Calculated properties

We ran r2SCAN on C on O's site next to F on O's site in monoclinic ZrO2 (P21/c) (charge -1, on the O site with 4 Zr at 2.15 to 2.27 Å and the O site with 3 Zr at 2.05 to 2.16 Å) and found that its mean Bader charge per atom for 2 Zr atoms lying 1.8 Å from the defect center is 2.50 e, its partial charge q from Bader analysis of one O atom 2.7 Å away from the defect center, the lower in signed value of 2 types there is -1.36 e, its Bader charge on a single O atom at 2.7 Å from the defect centre, the higher of 2 distinct values there is -1.30 e, its atoms-in-molecules (AIM) charge of one zirconium atom 2.8 Å from the defect's center is 2.53 e, its atoms-in-molecules (AIM) charge of one oxygen atom 2.9 Å from the defect's center is -1.36 e and its atoms-in-molecules (AIM) charge of one oxygen atom 3.0 Å from the defect's center is -1.35 e.